DFT results

## InAlO3 (indium aluminum oxide), freestanding sheet, two monolayers stacked with a 180° twist, oxygen above oxygen
PBE+D3(BJ) results
lattice constant a: 3.119 Å
mean distance to the nearest neighbour: 1.980 Å
height between the outermost atoms: 12.82 Å
spacing of the two layers' centres: 7.984 Å